Relaxed structures from a DFT study of Cu substituting for Si at the coincidence interface of Si-terminated NiSi2(111) with N-terminated TiN(111)

They can include metastable forms and reference structures, such as a clean host or a free molecule. Learned potentials proposed many of the starting structures, and made any amorphous part.

A periodic cell (CuN48Ni36Si71Ti36), relaxed in r2SCAN with the first 45 atoms held:
192
Lattice="9.52 3.2978 0 -7.616 6.5957 0 -0.0159 -0.3525 24.9285" pbc="T T T"
Ti 0.306 1.656 19.233
Ti 2.287 3.661 19.218
Ti -0.454 4.377 19.205
Ti -3.348 4.911 19.335
Ti -6.318 5.461 19.349
Ti 3.211 0.944 19.36
Ti -2.504 2.222 19.355
Ti 8.033 2.756 19.421
Ti 5.094 3.204 19.421
Ti 4.212 5.913 19.357
Ti 1.45 6.527 19.365
Ti -1.447 7.036 19.392
N 1.895 2.041 20.399
N -0.888 2.814 20.391
N 1.159 4.834 20.39
N 4.813 1.485 20.456
N 6.697 3.858 20.46
N -1.688 5.34 20.525
N 0.177 7.631 20.457
N 0.099 0.089 20.561
N -3.789 3.319 20.61
N 3.753 4.257 20.557
N -4.71 5.871 20.609
N 3.059 7.093 20.62
Si -4.98 4.329 21.495
Si 1.004 1.163 21.707
Si -1.187 4.036 21.697
Si 2.369 4.491 21.696
Si 6.536 4.207 22.139
Si 0.58 7.601 22.135
Si -3.011 7.752 22.138
Ni -3.132 3.182 22.677
Ni -4.908 6.486 22.681
Ni 2.627 6.594 22.68
Ni 0.74 3.223 22.897
Ni 8.427 3.162 22.915
Ni 4.562 3.312 22.918
Ni -1.251 6.493 22.939
Si -1.142 2.089 23.432
Si 2.664 2.154 23.442
Si 0.696 5.419 23.445
Si 6.453 2.124 23.494
Si -3.08 5.336 23.52
Si 4.481 5.473 23.521
Si 2.723 8.744 23.526
Si -3.087 3.564 0.06
Si -4.926 6.845 0.063
Si 2.666 6.913 0.064
Si 0.761 3.572 0.183
Si 4.536 3.626 0.2
Si 8.425 3.581 0.197
Si -1.174 6.824 0.214
Ni 2.676 2.429 0.917
Ni -1.186 2.49 0.91
Ni 6.465 2.478 0.91
Ni 0.787 5.798 0.913
Ni -3.078 5.73 0.971
Ni 4.543 5.82 0.965
Ni 2.703 9.076 0.967
Si 0.746 1.39 1.675
Si -1.136 4.677 1.678
Si 2.66 4.658 1.664
Si 6.451 4.685 1.682
Si -3.049 7.946 1.698
Si 0.771 7.983 1.681
Si -4.962 4.68 1.756
Si -1.163 2.482 3.247
Si 0.763 5.773 3.245
Si 2.67 2.458 3.254
Si 6.466 2.474 3.26
Si -3.076 5.757 3.285
Si 4.566 5.804 3.276
Si 2.664 9.079 3.277
Ni 0.738 1.395 3.998
Ni -1.142 4.678 4.004
Ni 2.671 4.659 3.978
Ni 6.466 4.679 4.01
Ni -3.047 7.952 4.038
Ni 0.753 7.967 4.005
Ni -4.976 4.692 4.097
Si -3.046 3.576 4.803
Si 0.754 3.579 4.79
Si 4.585 3.578 4.792
Si 8.367 3.584 4.791
Si -1.139 6.848 4.826
Si -5.003 6.906 4.85
Si 2.646 6.853 4.814
Si 2.692 4.665 6.333
Si 0.66 1.437 6.449
Si -1.154 4.607 6.426
Si -5.012 4.716 6.422
Si 6.529 4.725 6.43
Si 0.746 7.937 6.358
Si -3.066 7.963 6.381
Ni 8.354 3.504 7.045
Ni 0.81 3.633 7.041
Ni -3.121 3.627 7.055
Ni 4.596 3.564 7.062
Ni -1.148 6.842 7.127
Ni 2.639 6.83 7.107
Ni -5.021 6.933 7.149
Si 6.458 2.461 7.895
Si 4.556 5.747 7.906
Si -3.099 5.822 7.865
Si 2.617 9.029 7.947
Si 2.668 2.536 7.95
Si 0.747 5.766 7.97
Ni -1.16 2.493 8.334
Si 0.681 3.631 9.348
Si 8.289 3.598 9.374
Si -3.109 3.736 9.352
Si 4.617 3.542 9.49
Si -1.166 6.895 9.538
Si 2.576 6.751 9.569
Si -5.162 7.028 9.612
Ni 6.5 2.448 10.149
Ni -3.114 6.036 10.094
Ni 0.446 1.576 10.193
Ni 2.674 2.726 10.234
Ni 4.637 5.655 10.159
Ni 2.413 8.972 10.215
Ni 0.602 5.704 10.254
Cu -4.993 4.678 10.422
Si -1.451 2.658 10.717
Si 4.592 1.534 11.218
Si -1.445 5.024 11.327
Si 0.528 7.8 11.267
Si 6.453 4.311 11.401
Si 2.312 3.776 12.214
Si 0.408 1.592 12.318
Si -6.227 5.46 12.288
Si 4.301 6.014 12.272
N 4.773 1.577 13.006
N -1.768 5.337 13.042
N 0.2 7.664 13.032
N 1.901 2.217 13.147
N 6.689 3.846 13.114
N 3.769 4.442 13.088
N 3.084 7.138 13.089
N 0.236 -0.002 13.152
N -0.764 2.552 13.241
N 1.161 4.788 13.156
N -4.8 5.954 13.224
N -3.843 3.172 13.257
Ti -0.181 5.964 14.134
Ti -3.09 6.491 14.122
Ti 6.425 2.084 14.17
Ti -2.159 3.709 14.206
Ti 3.626 2.636 14.348
Ti -1.274 0.98 14.358
Ti 0.686 3.276 14.447
Ti 5.471 4.813 14.4
Ti 1.628 8.187 14.378
Ti 1.734 0.518 14.507
Ti -4.944 4.351 14.489
Ti 2.596 5.475 14.455
N -0.572 4.353 15.531
N -1.487 7.06 15.454
N 3.329 1.013 15.577
N 0.384 1.574 15.627
N -2.475 2.111 15.578
N 7.988 2.664 15.57
N 5.166 3.18 15.574
N 2.328 3.777 15.603
N -3.356 4.875 15.551
N -6.271 5.443 15.644
N 1.329 6.559 15.574
N 4.201 5.969 15.65
Ti -1.819 5.431 16.739
Ti 4.848 1.557 16.817
Ti 2.013 2.129 16.837
Ti -0.882 2.665 16.812
Ti -3.738 3.21 16.844
Ti 6.724 3.754 16.85
Ti 1.036 4.914 16.805
Ti -4.631 5.972 16.843
Ti 0.105 7.636 16.817
Ti 0.086 -0.077 16.861
Ti 3.898 4.336 16.857
Ti 2.947 7.108 16.876
N 0.713 3.236 17.987
N -2.14 3.81 18.033
N 1.663 0.469 18.059
N -1.246 1.038 18.075
N 6.434 2.12 18.134
N 3.611 2.622 18.077
N -4.983 4.332 18.102
N 5.471 4.855 18.11
N 2.643 5.426 18.06
N -0.206 6.021 18.054
N -3.049 6.521 18.087
N 1.654 8.194 18.11

A periodic cell (CuN48Ni36Si71Ti36), relaxed in r2SCAN with the first 45 atoms held:
192
Lattice="9.52 3.2978 0 -7.616 6.5957 0 -0.0159 -0.3525 24.9285" pbc="T T T"
Ti 0.306 1.656 19.233
Ti 2.287 3.661 19.218
Ti -0.454 4.377 19.205
Ti -3.348 4.911 19.335
Ti -6.318 5.461 19.349
Ti 3.211 0.944 19.36
Ti -2.504 2.222 19.355
Ti 8.033 2.756 19.421
Ti 5.094 3.204 19.421
Ti 4.212 5.913 19.357
Ti 1.45 6.527 19.365
Ti -1.447 7.036 19.392
N 1.895 2.041 20.399
N -0.888 2.814 20.391
N 1.159 4.834 20.39
N 4.813 1.485 20.456
N 6.697 3.858 20.46
N -1.688 5.34 20.525
N 0.177 7.631 20.457
N 0.099 0.089 20.561
N -3.789 3.319 20.61
N 3.753 4.257 20.557
N -4.71 5.871 20.609
N 3.059 7.093 20.62
Si -4.98 4.329 21.495
Si 1.004 1.163 21.707
Si -1.187 4.036 21.697
Si 2.369 4.491 21.696
Si 6.536 4.207 22.139
Si 0.58 7.601 22.135
Si -3.011 7.752 22.138
Ni -3.132 3.182 22.677
Ni -4.908 6.486 22.681
Ni 2.627 6.594 22.68
Ni 0.74 3.223 22.897
Ni 8.427 3.162 22.915
Ni 4.562 3.312 22.918
Ni -1.251 6.493 22.939
Si -1.142 2.089 23.432
Si 2.664 2.154 23.442
Si 0.696 5.419 23.445
Si 6.453 2.124 23.494
Si -3.08 5.336 23.52
Si 4.481 5.473 23.521
Si 2.723 8.744 23.526
Si -3.074 3.56 0.057
Si -4.916 6.839 0.063
Si 2.677 6.908 0.063
Si 0.775 3.563 0.181
Si 4.548 3.619 0.199
Si 8.435 3.576 0.196
Si -1.161 6.816 0.212
Ni 2.69 2.421 0.918
Ni -1.172 2.485 0.906
Ni 6.478 2.467 0.906
Ni 0.803 5.788 0.907
Ni -3.064 5.725 0.97
Ni 4.561 5.815 0.961
Ni 2.711 9.071 0.96
Si 0.761 1.382 1.674
Si -4.95 4.676 1.749
Si -1.12 4.67 1.671
Si 2.677 4.65 1.659
Si 6.468 4.674 1.674
Si -3.034 7.938 1.699
Si 0.785 7.971 1.675
Si -1.135 2.471 3.242
Si 0.794 5.754 3.238
Si 2.698 2.445 3.256
Si 6.493 2.453 3.255
Si -3.05 5.747 3.283
Si 4.6 5.792 3.271
Si 2.685 9.068 3.27
Ni 0.764 1.385 3.997
Ni 2.71 4.647 3.968
Ni -1.111 4.667 3.994
Ni 6.502 4.656 3.996
Ni -3.02 7.94 4.04
Ni 0.779 7.943 3.994
Ni -4.957 4.687 4.082
Si -3.02 3.559 4.762
Si 0.79 3.571 4.776
Si 4.624 3.565 4.79
Si 8.4 3.56 4.779
Si -1.116 6.831 4.826
Si 2.677 6.838 4.807
Si -4.973 6.897 4.854
Si 2.761 4.655 6.323
Si 0.78 7.893 6.342
Si -1.11 4.577 6.438
Si -4.958 4.697 6.412
Si 6.601 4.701 6.432
Si -3.022 7.942 6.39
Si 0.689 1.427 6.454
Ni 8.408 3.439 7.03
Ni -3.068 3.594 6.969
Ni 0.879 3.628 7.018
Ni 4.662 3.556 7.058
Ni -1.118 6.82 7.127
Ni 2.684 6.802 7.099
Ni -4.974 6.929 7.153
Si 6.505 2.434 7.887
Si 2.73 2.554 7.925
Si 0.763 5.748 7.945
Si -3.052 5.759 7.901
Si 4.652 5.757 7.921
Si 2.676 8.998 7.902
Ni -1.041 2.391 8.231
Si 0.662 3.607 9.32
Cu -3.037 3.77 9.326
Si 8.347 3.542 9.368
Si 4.662 3.579 9.474
Si 2.544 6.73 9.511
Si -1.201 6.882 9.543
Si -5.154 7.147 9.559
Ni 6.51 2.448 10.14
Ni -3.216 6.106 10.149
Ni 0.473 1.546 10.198
Ni 2.686 2.832 10.211
Ni 0.58 5.691 10.232
Ni 4.52 5.702 10.195
Ni 2.555 8.919 10.18
Si -4.903 4.658 10.432
Si -1.483 2.615 10.568
Si 4.578 1.583 11.223
Si 0.53 7.798 11.249
Si -1.5 4.997 11.279
Si 6.453 4.303 11.399
Si 2.31 3.78 12.223
Si 0.38 1.607 12.315
Si -6.22 5.462 12.319
Si 4.287 6.015 12.309
N 4.766 1.589 13.01
N -1.778 5.326 13.013
N 0.2 7.668 13.019
N 0.232 0 13.144
N 1.888 2.224 13.147
N 6.684 3.849 13.116
N 3.765 4.443 13.109
N 3.073 7.142 13.11
N 1.158 4.794 13.158
N -4.805 5.962 13.249
N -0.776 2.559 13.251
N -3.851 3.175 13.271
Ti -0.195 5.966 14.113
Ti -3.093 6.497 14.123
Ti 6.421 2.087 14.169
Ti -2.163 3.713 14.194
Ti -1.28 0.982 14.362
Ti 3.619 2.64 14.356
Ti 0.679 3.282 14.448
Ti 5.47 4.81 14.412
Ti 1.617 8.185 14.38
Ti 1.726 0.532 14.513
Ti -4.949 4.356 14.51
Ti 2.585 5.48 14.467
N -1.492 7.061 15.449
N -0.579 4.357 15.528
N 3.324 1.014 15.581
N 0.378 1.577 15.629
N -2.478 2.114 15.581
N 7.982 2.666 15.572
N 5.163 3.181 15.579
N 2.322 3.779 15.608
N -3.358 4.878 15.554
N 1.32 6.56 15.575
N -6.278 5.447 15.65
N 4.196 5.971 15.658
Ti -1.822 5.433 16.738
Ti 4.844 1.559 16.816
Ti 2.008 2.132 16.84
Ti -0.887 2.665 16.814
Ti -3.739 3.211 16.849
Ti 1.03 4.916 16.806
Ti -4.635 5.977 16.848
Ti 0.1 7.638 16.816
Ti 0.082 -0.076 16.863
Ti 6.72 3.754 16.855
Ti 3.894 4.338 16.861
Ti 2.943 7.11 16.882
N 0.711 3.239 17.988
N -2.141 3.812 18.034
N 1.659 0.471 18.061
N -1.248 1.039 18.077
N 6.431 2.121 18.136
N 3.609 2.622 18.078
N -4.985 4.334 18.104
N 5.469 4.854 18.112
N 2.64 5.427 18.062
N -0.209 6.022 18.055
N -3.051 6.523 18.088
N 1.651 8.196 18.111

A periodic cell (CuN48Ni36Si71Ti36), relaxed in r2SCAN with the first 45 atoms held:
192
Lattice="9.52 3.2978 0 -7.616 6.5957 0 -0.0159 -0.3525 24.9285" pbc="T T T"
Ti 0.306 1.656 19.233
Ti 2.287 3.661 19.218
Ti -0.454 4.377 19.205
Ti -3.348 4.911 19.335
Ti -6.318 5.461 19.349
Ti 3.211 0.944 19.36
Ti -2.504 2.222 19.355
Ti 8.033 2.756 19.421
Ti 5.094 3.204 19.421
Ti 4.212 5.913 19.357
Ti 1.45 6.527 19.365
Ti -1.447 7.036 19.392
N 1.895 2.041 20.399
N -0.888 2.814 20.391
N 1.159 4.834 20.39
N 4.813 1.485 20.456
N 6.697 3.858 20.46
N -1.688 5.34 20.525
N 0.177 7.631 20.457
N 0.099 0.089 20.561
N -3.789 3.319 20.61
N 3.753 4.257 20.557
N -4.71 5.871 20.609
N 3.059 7.093 20.62
Si -4.98 4.329 21.495
Si 1.004 1.163 21.707
Si -1.187 4.036 21.697
Si 2.369 4.491 21.696
Si 6.536 4.207 22.139
Si 0.58 7.601 22.135
Si -3.011 7.752 22.138
Ni -3.132 3.182 22.677
Ni -4.908 6.486 22.681
Ni 2.627 6.594 22.68
Ni 0.74 3.223 22.897
Ni 8.427 3.162 22.915
Ni 4.562 3.312 22.918
Ni -1.251 6.493 22.939
Si -1.142 2.089 23.432
Si 2.664 2.154 23.442
Si 0.696 5.419 23.445
Si 6.453 2.124 23.494
Si -3.08 5.336 23.52
Si 4.481 5.473 23.521
Si 2.723 8.744 23.526
Si -3.078 3.559 0.06
Si -4.918 6.838 0.064
Si 2.675 6.908 0.066
Si 0.771 3.565 0.183
Si 4.546 3.619 0.201
Si 8.436 3.575 0.198
Si -1.165 6.819 0.215
Ni 2.685 2.42 0.918
Ni -1.175 2.483 0.909
Ni 6.477 2.474 0.912
Ni 0.797 5.79 0.914
Ni -3.067 5.724 0.975
Ni 4.557 5.812 0.966
Ni 2.713 9.069 0.969
Si 0.756 1.382 1.683
Si 2.672 4.65 1.662
Si -1.125 4.667 1.679
Si 6.465 4.679 1.691
Si -3.036 7.94 1.7
Si 0.782 7.974 1.683
Si -4.95 4.672 1.761
Si -1.141 2.47 3.247
Si 0.785 5.756 3.246
Si 2.689 2.442 3.256
Si 6.493 2.464 3.264
Si -3.055 5.746 3.291
Si 4.593 5.789 3.279
Si 2.685 9.065 3.282
Ni 0.755 1.382 4.011
Ni 2.697 4.643 3.972
Ni -1.12 4.662 4.007
Ni 6.497 4.669 4.026
Ni -3.022 7.945 4.038
Ni 0.776 7.948 4.008
Ni -4.953 4.676 4.102
Si -3.023 3.563 4.816
Si 0.782 3.567 4.792
Si 4.613 3.568 4.799
Si 8.392 3.56 4.804
Si -1.118 6.833 4.827
Si 2.669 6.834 4.816
Si -4.974 6.895 4.847
Si 2.73 4.64 6.326
Si -1.116 4.574 6.428
Si -4.976 4.691 6.426
Si 0.768 7.898 6.364
Si -3.027 7.956 6.384
Si 0.667 1.422 6.474
Si 6.593 4.71 6.455
Ni 0.857 3.624 7.046
Ni 8.384 3.441 7.065
Ni -3.084 3.614 7.076
Ni 4.644 3.561 7.073
Ni -1.126 6.811 7.123
Ni 2.668 6.791 7.109
Ni -4.981 6.924 7.137
Si 6.489 2.435 7.909
Si 2.71 2.546 7.942
Si 4.597 5.735 7.899
Si -3.065 5.798 7.863
Si 2.658 9.006 7.914
Si 0.757 5.73 7.984
Ni -1.079 2.403 8.196
Si 0.609 3.546 9.39
Si -2.895 3.643 9.397
Si 4.636 3.587 9.518
Si 8.304 3.635 9.466
Si 2.592 6.666 9.526
Si -1.169 6.877 9.534
Si -5.081 7.077 9.534
Ni 0.581 1.433 10.147
Ni -3.165 5.977 10.094
Ni 6.499 2.429 10.155
Ni 2.695 2.737 10.22
Ni 4.717 5.763 10.164
Ni 2.531 8.854 10.175
Ni 0.596 5.665 10.264
Si -4.913 4.675 10.479
Cu -1.371 2.669 10.771
Si 4.593 1.538 11.218
Si -1.47 5.033 11.323
Si 0.533 7.79 11.262
Si 6.504 4.303 11.389
Si 2.305 3.783 12.202
Si 0.389 1.585 12.275
Si -6.224 5.46 12.321
Si 4.296 6.028 12.292
N 4.766 1.573 13.006
N -1.777 5.349 13.04
N 0.199 7.665 13.027
N 0.23 -0.002 13.138
N 1.886 2.224 13.128
N 6.695 3.85 13.11
N 3.767 4.453 13.072
N 1.155 4.798 13.15
N 3.073 7.138 13.105
N -0.784 2.56 13.197
N -3.851 3.177 13.273
N -4.807 5.964 13.252
Ti -0.189 5.972 14.139
Ti -3.1 6.499 14.132
Ti 6.42 2.091 14.167
Ti -2.16 3.712 14.187
Ti 3.617 2.641 14.344
Ti -1.276 0.989 14.354
Ti 0.673 3.279 14.422
Ti 5.472 4.811 14.399
Ti 1.617 8.186 14.383
Ti 1.722 0.536 14.507
Ti -4.95 4.355 14.51
Ti 2.587 5.477 14.453
N -0.578 4.354 15.525
N -1.491 7.065 15.457
N 3.321 1.018 15.578
N 0.376 1.582 15.619
N -2.478 2.115 15.575
N 7.982 2.668 15.57
N 5.161 3.183 15.572
N 2.32 3.778 15.596
N -3.359 4.878 15.555
N -6.279 5.449 15.648
N 1.324 6.56 15.574
N 4.195 5.969 15.653
Ti -1.826 5.43 16.742
Ti 4.845 1.56 16.812
Ti 2.005 2.135 16.832
Ti -0.885 2.668 16.809
Ti -3.739 3.211 16.847
Ti 6.72 3.754 16.849
Ti 1.033 4.913 16.8
Ti -4.639 5.98 16.847
Ti 0.101 7.637 16.819
Ti 0.082 -0.073 16.859
Ti 3.897 4.338 16.856
Ti 2.939 7.108 16.879
N 0.71 3.238 17.986
N -2.141 3.811 18.034
N 1.658 0.473 18.06
N -1.249 1.041 18.074
N 6.431 2.122 18.134
N 3.608 2.623 18.074
N -4.986 4.335 18.102
N 5.469 4.854 18.109
N 2.64 5.426 18.059
N -0.208 6.021 18.053
N -3.052 6.523 18.087
N 1.651 8.197 18.11

A periodic cell (CuN48Ni36Si71Ti36), relaxed in r2SCAN with the first 45 atoms held:
192
Lattice="9.52 3.2978 0 -7.616 6.5957 0 -0.0159 -0.3525 24.9285" pbc="T T T"
Ti 0.306 1.656 19.233
Ti 2.287 3.661 19.218
Ti -0.454 4.377 19.205
Ti -3.348 4.911 19.335
Ti -6.318 5.461 19.349
Ti 3.211 0.944 19.36
Ti -2.504 2.222 19.355
Ti 8.033 2.756 19.421
Ti 5.094 3.204 19.421
Ti 4.212 5.913 19.357
Ti 1.45 6.527 19.365
Ti -1.447 7.036 19.392
N 1.895 2.041 20.399
N -0.888 2.814 20.391
N 1.159 4.834 20.39
N 4.813 1.485 20.456
N 6.697 3.858 20.46
N -1.688 5.34 20.525
N 0.177 7.631 20.457
N 0.099 0.089 20.561
N -3.789 3.319 20.61
N 3.753 4.257 20.557
N -4.71 5.871 20.609
N 3.059 7.093 20.62
Si -4.98 4.329 21.495
Si 1.004 1.163 21.707
Si -1.187 4.036 21.697
Si 2.369 4.491 21.696
Si 6.536 4.207 22.139
Si 0.58 7.601 22.135
Si -3.011 7.752 22.138
Ni -3.132 3.182 22.677
Ni -4.908 6.486 22.681
Ni 2.627 6.594 22.68
Ni 0.74 3.223 22.897
Ni 8.427 3.162 22.915
Ni 4.562 3.312 22.918
Ni -1.251 6.493 22.939
Si -1.142 2.089 23.432
Si 2.664 2.154 23.442
Si 0.696 5.419 23.445
Si 6.453 2.124 23.494
Si -3.08 5.336 23.52
Si 4.481 5.473 23.521
Si 2.723 8.744 23.526
Si -3.084 3.567 0.058
Si -4.926 6.845 0.06
Si 2.667 6.915 0.062
Si 0.762 3.574 0.181
Si 4.535 3.627 0.197
Si 8.425 3.585 0.195
Si -1.17 6.829 0.21
Ni 2.676 2.425 0.909
Ni -1.184 2.494 0.909
Ni 6.463 2.483 0.903
Ni 0.79 5.803 0.908
Ni -3.071 5.737 0.962
Ni 4.547 5.822 0.959
Ni 2.7 9.078 0.961
Si 2.661 4.655 1.647
Si 0.746 1.391 1.674
Si -4.957 4.687 1.739
Si -1.134 4.682 1.671
Si 6.454 4.687 1.678
Si -3.047 7.95 1.695
Si 0.767 7.988 1.673
Si -1.159 2.487 3.246
Si 2.669 2.454 3.245
Si 0.766 5.779 3.236
Si 6.464 2.482 3.252
Si -3.065 5.769 3.275
Si 4.572 5.807 3.267
Si 2.662 9.085 3.269
Ni 2.674 4.652 3.947
Ni 0.737 1.397 3.998
Ni -1.135 4.687 3.994
Ni 6.473 4.682 4.003
Ni -3.045 7.962 4.036
Ni 0.744 7.977 3.993
Ni -4.964 4.706 4.065
Si 2.651 6.856 4.749
Si -3.04 3.582 4.784
Si 0.759 3.583 4.782
Si 4.589 3.591 4.788
Si 8.368 3.588 4.8
Si -4.998 6.914 4.845
Si -1.138 6.855 4.827
Si 2.693 4.676 6.301
Si -1.131 4.628 6.415
Si -4.994 4.736 6.388
Si 6.54 4.736 6.429
Si 0.743 7.936 6.352
Si -3.053 7.988 6.378
Si 0.654 1.445 6.455
Ni -3.103 3.641 7.026
Ni 0.818 3.647 7.029
Ni 2.663 6.846 6.98
Ni 8.36 3.501 7.059
Ni 4.608 3.593 7.061
Ni -1.147 6.847 7.134
Ni -5.01 6.96 7.144
Si -3.097 5.833 7.841
Si 6.462 2.465 7.893
Si 2.684 2.581 7.932
Si 4.529 5.785 7.926
Si 2.638 8.995 7.939
Si 0.791 5.803 8.004
Ni -1.133 2.464 8.32
Si 0.685 3.642 9.333
Si -3.001 3.697 9.277
Si 8.3 3.572 9.396
Cu 2.544 6.725 9.419
Si 4.631 3.589 9.48
Si -1.271 6.878 9.545
Si -5.159 7.127 9.558
Ni 6.484 2.431 10.145
Ni -3.262 5.917 10.081
Ni 0.45 1.583 10.205
Ni 2.683 2.783 10.217
Ni 4.826 5.701 10.2
Ni 2.496 9.013 10.243
Ni 0.435 5.672 10.283
Si -5.075 4.6 10.367
Si -1.447 2.636 10.741
Si 4.552 1.528 11.203
Si 0.553 7.767 11.236
Si -1.535 5.003 11.339
Si 6.47 4.282 11.412
Si 2.313 3.779 12.212
Si 0.409 1.587 12.329
Si -6.207 5.458 12.33
Si 4.308 6.023 12.289
N 4.761 1.564 12.996
N 0.205 7.664 13.016
N 1.9 2.219 13.148
N 6.69 3.837 13.124
N 3.771 4.45 13.082
N 1.158 4.79 13.149
N -1.79 5.333 13.054
N 3.085 7.136 13.107
N 0.239 -0.006 13.159
N -0.767 2.549 13.246
N -3.842 3.174 13.279
N -4.797 5.959 13.256
Ti -0.182 5.963 14.12
Ti -3.092 6.494 14.136
Ti 6.422 2.078 14.161
Ti -2.16 3.706 14.221
Ti 3.626 2.634 14.346
Ti -1.274 0.977 14.368
Ti 0.684 3.275 14.447
Ti 5.472 4.809 14.408
Ti 1.618 8.182 14.377
Ti 1.731 0.523 14.525
Ti -4.943 4.349 14.512
Ti 2.594 5.474 14.458
N -0.572 4.355 15.532
N -1.487 7.06 15.453
N 3.328 1.014 15.585
N 0.38 1.576 15.632
N -2.477 2.108 15.585
N 7.985 2.661 15.572
N 5.165 3.177 15.575
N 2.328 3.777 15.602
N -3.356 4.875 15.564
N 1.325 6.557 15.572
N -6.276 5.443 15.653
N 4.198 5.966 15.657
Ti -1.819 5.431 16.743
Ti 4.846 1.558 16.819
Ti 2.012 2.132 16.838
Ti -0.883 2.664 16.814
Ti 1.033 4.914 16.803
Ti 0.103 7.636 16.818
Ti 0.085 -0.077 16.866
Ti -3.739 3.206 16.852
Ti 6.721 3.752 16.852
Ti 3.895 4.335 16.859
Ti -4.631 5.973 16.853
Ti 2.944 7.107 16.881
N 0.712 3.238 17.989
N -2.14 3.81 18.036
N 1.661 0.47 18.062
N -1.248 1.038 18.077
N 6.433 2.119 18.136
N 3.61 2.621 18.078
N -4.985 4.332 18.105
N 5.469 4.852 18.113
N 2.641 5.425 18.061
N -0.206 6.021 18.055
N -3.049 6.522 18.09
N 1.652 8.194 18.111
